First-principles data

| Formula | Space group | Theory | Result |
|---|---|---|---|
| Pm6CoCl10 | P-1 | r2SCAN+rVV10 | net non-4f magnetic moment 0.00 μB per formula unit |
| Na4NdPu3S8 | R-3m | r2SCAN | net non-4f magnetic moment 15.00 μB per formula unit; non-4f contribution to the magnetisation 0.46 T |
| DyMnB4 | Pbam | r2SCAN | net non-4f magnetic moment 0.00 μB per formula unit |
| Ho2Ni3B6 | Cmmm | r2SCAN | net non-4f magnetic moment 0.54 μB per formula unit; non-4f contribution to the magnetisation 0.055 T; P(EF) in % without 4f magnetic moments 17 |